First-principles data

dissociation of adsorbed N2H4 into 2 adsorbed NH2 on Ir(111) at a F precoverage of 7.8 nm⁻², simulation cell of 1.03 nm² in the surface plane; harmonic transition-state theory on r2SCAN+rVV10//rev-vdW-DF2 (remark: the same calculation in rev-vdW-DF2 missed its lab check on clean surfaces' barriers); log10 of the forward rate constant in s⁻¹ (200 °C) 5.3; log10 of the forward rate constant in s⁻¹ (300 °C) 6.8; log10 of the forward rate constant in s⁻¹ (400 °C) 7.9; log10 of the backward rate constant in s⁻¹ (300 °C, per site at unit coverages) 5.6
HCHO* → CH2* + O* on Rh(111) at a MeCp precoverage of 1.9 nm⁻², simulation cell of 1.57 nm² in the surface plane; harmonic transition-state theory on r2SCAN+rVV10//rev-vdW-DF2 (remark: the same calculation in rev-vdW-DF2 missed its lab check on clean surfaces' barriers; the slab's lower magnetic state isn't used); log10 of the forward rate constant in s⁻¹ (200 °C) 2.0; log10 of the forward rate constant in s⁻¹ (300 °C) 4.0; log10 of the forward rate constant in s⁻¹ (400 °C) 5.4; log10 of the backward rate constant in s⁻¹ (300 °C, per site at unit coverages) 0.0